First-principles data

With SevenNet-0 (machine-learned potential), we obtain for MgLaYAg (P4mm, #99) a shear modulus (Hill average) of 10.24 GPa, a Young's modulus (Hill average) of 28.42 GPa, an elastic constant C11 of 53.25 GPa, an elastic constant C12 of 38.13 GPa, an elastic constant C13 of 38.66 GPa and an elastic constant C33 of 45.72 GPa.

With optB88-vdW, we obtain for the (100) surface of YMnPdSi$_2$ (I-4m2, #119) (6.0 Å thick film) a net magnetic moment of 0.7 μB/atom.

Calculations on Sb replacing Te in HgZnTe$_2$ (I-42d, #122) (site fraction 1/16) with PET-OMAD-S (machine-learned potential) yield a substitution energy of 0.9 eV.

Calculations on WMo$_2$Ru$_5$ (Fmm2, #42) with DFT-r2SCAN yield a lattice constant a of 5.521 Å, a lattice constant b of 8.812 Å and a lattice constant c of 9.419 Å.

With HISS, we obtain for the (10-11) surface of geikielite (MgTiO3) (R-3) (12.5 Å film) (remark: doubtful: it includes the strain energy of another functional's geometry) a surface energy of 1.5 J/m2.

With r2SCAN+D3(BJ), we obtain for SnS2 (P42/nmc) a volume of 26 Å³/atom.

Calculations on Ba$_4$AgAuO$_4$F$_2$ (C2/m, #12) with DFT-r2SCAN yield a bulk modulus of 49 GPa.

With DFT-r2SCAN, we obtain for rutile MoO$_2$ a density of states within about 0.4 eV of the Fermi level of 0.248 states/eV per atom, a spin polarisation near the Fermi level of 98.33 % and a largest spin moment on one atom of 1.860 μB.

With r2SCAN+SOC, we obtain for La3Ru2Cu4 (C2/m) a formation energy of -0.1 eV/atom.

Calculations on the (100) surface of SrAgAl$_2$Si (Imm2, #44) (8.4 Å thick film) with DFT (LDA) yield a work function of 3.9 eV.

With r2SCAN+SOC, we obtain for Pb replacing In (site 2 of 3) in CoIn$_6$ (P4/mmm, #123) (site fraction 1/24) a density of states within about 0.4 eV of the Fermi level of 0.592 states/eV per atom.

Calculations on the (110) surface of ZrAlMoN$_3$ (I4mm, #107) (8.6 Å thick film) with DFT-PBEsol (remark: doubtful) yield a density of states within about 0.2 eV of the Fermi level of 0.317 states/eV per atom.